Computed values

D022 TaAl₃; rSCAN; density of states within about 0.2 eV of the Fermi level: 0.148 states/eV per atom
ordered GaAs₀.₂₅P₀.₇₅ (space group P4̄3m, #215); r2SCAN+D3(BJ); volume: 20.8 Å³/atom
Ti₂ZnN MAX phase, +2% biaxial strain in the (0001) plane, other dimensions held; r2SCAN; lowest optical phonon at the zone centre (negative if imaginary): 82.00 cm⁻¹
La₂Rh₃Zn intermetallic (space group R3̄m, #166); HSE06; theoretical band gap: 0.00 eV